DFT results

diamond cubic silicon, gallium on a lattice site paired with gallium on a lattice site (Ga_Si–Ga_Si), net spin 1 μB at charge -1 and 0 μB at charge -2 | r2SCAN meta-GGA (remark: the pair isn't bound at some charges; such energies were too low in their lab check) | vertical photoionization energy for electron emission from charge state -2: 0.26 eV | photon energy of vertical emission on hole capture at charge -2, if radiative: 0.52 eV
Sc at the [1̄11] Σ13 (431) symmetric tilt grain boundary in bcc Mo, substituting for Mo 2.9 Å from the boundary plane, one solute atom per 1.01 nm² | r2SCAN meta-GGA (remark: this method missed its lab check) | energy of the segregated solute minus that of the solute on a substitutional site in bulk Mo: 0.15 eV